First-principles data

| Compound | Symmetry | System | Theory | Calculated energy gap [eV] | measured |
|---|---|---|---|---|---|
| trigonal ordered ZrSe<sub>1.2</sub>Te<sub>0.8</sub> | #164 | (0001) in-plane biaxial strain of +1% | HSE12s+SOC | 0.00 | - |
| orthorhombic MgCrMn<sub>2</sub>B<sub>4</sub> | #47 | - | PBEsol | 0.00 | - |
| tetragonal rutile stannic oxide | - | - | r2SCAN | 1.77 | band gap = 3.5 eV (approximate) |
| orthorhombic GaAl<sub>5</sub>SbAs<sub>5</sub> | #25 | under +1.5% shear between [100] and [010] | LDA | 0.94 | - |
| trigonal TiMo<sub>2</sub>Se<sub>6</sub> | #156 | - | r2SCAN+D3(BJ) | 0.00 | - |
| RbNaZnTe2 | C2/c | - | mBJ | 3.18 | - |
| trigonal MgAl<sub>2</sub>GeO<sub>6</sub> | #164 | - | B3PW91 | 1.84 | - |
| Cd2Zn4SeTe5 | P3m1 | - | HSE12s | 1.28 | - |